compound & system & theory & remark & result \\
\hline
normal Si-Si linkage near the interface of Si-lattice-matched strained Si0.75Ge0.25(001) with SiO2 & 1.6 Å into the Si0.75Ge0.25 from interface 1, total charge 0, reaction: Si-Si + HF → Si-F + H-Si & HSE06 hybrid DFT & one path at one site in one model; not checked against measurements & energy of the initial state relative to the neutral site alone and HF in the gas -0.16 eV; energy of the transition state relative to the neutral site alone and HF in the gas 1.98 eV \\
InGaZnO4 in the amorphous state & H atom (of a hydroxyl; nearest O at 0.986 and 1.73 Å; its O has Ga at 2.01 Å (which has 5 O), In at 2.18 Å (4 O)) at interstitial H (charge -1; as a hydroxyl; nearest metals Zn at 2.3 Å, Ga at 2.3 Å, In at 2.6 Å, Ga at 2.7 Å and Ga at 3.2 Å) & LAK on r2SCAN geometries & such values missed their lab check, which had only other elements; a learned potential made the glass; it may ionize in a larger cell; metals trap two of the electrons, and in HSE06 such forms are almost never as stable as charge +1; includes a lasting rearrangement of the glass & quadrupole coupling C_Q of ²H 0.224 MHz; field-gradient asymmetry η 0.08 \\